First-principles data

a-SiO$_2$ (4.1 OH/nm²), C atom (in C4H11O2Si; bonded to 2 H, C and Si) of the adsorbed product of the step O-Si(nPr)(OMe)2* + H2O → O-Si(nPr)(OH)(OMe)* + MeOH (earlier: Si(nPr)(OMe)3 binds at O-H and loses OMe as MeOH), surface concentration Γ = 0.69 nm⁻² / PBEsol ΔSCF on r2SCAN+rVV10 geometries (remark: its lab check passed, but had no case like this; one small patch, and a learned potential made the glass; the surface is metastable, as it has a lower form; the product may have lower forms) / C 1s XPS peak position on a binding-energy scale zeroed at the adsorbate-free surface's vacuum level and calibrated with one measured line 289.71 eV